Calculated properties

With HSE06 hybrid DFT, we obtain for the (110) Ti2CoCu surface (Fm-3m, No. 225) (6.3 Å thick layer) a density of states within about 0.2 eV of the Fermi energy of 0.598 states/eV per atom.
With r2SCAN+D4, we obtain for the (100) Cu5Al2Si surface (I4/mmm, No. 139) (5.6 Å thick layer) a density of states within about 0.2 eV of the Fermi energy of 0.316 states/eV per atom.
With DFT (PBEsol), we obtain for the (100) ErFe2B2 surface (I4/mmm, No. 139) (7.1 Å thick layer) a density of states within about 0.2 eV of the Fermi energy of 1.658 states/eV per atom, a near-E_F spin polarization of -70.90 % and a largest atomic spin magnetic moment of 2.620 μ_B.
With HSE06 hybrid DFT, we obtain for the (110) Ti2TaFe surface (P4/mmm, No. 123) (8.4 Å thick layer) a density of states within about 0.2 eV of the Fermi energy of 0.684 states/eV per atom.
Calculations on the (010) surface of ZrMoSi (Pnma) (7.0 Å film) with mBEEF yield a density of states within about 0.2 eV of the Fermi energy of 0.568 states/eV per atom.
With r2SCAN meta-GGA, we obtain for the (11-20) Ti4C2AsP surface (P-6m2, No. 187) (4.7 Å thick layer) (remark: doubtful) a density of states within about 0.2 eV of the Fermi energy of 0.422 states/eV per atom.
With optPBE-vdW, we obtain for V2NbTa2C5 (I4/mmm, No. 139) a density of states within about 0.2 eV of the Fermi energy of 0.486 states/eV per atom.
Calculations on SrZn2InGa (I4mm, No. 107) with DFT-LDA yield a density of states within about 0.2 eV of the Fermi energy of 0.341 states/eV per atom.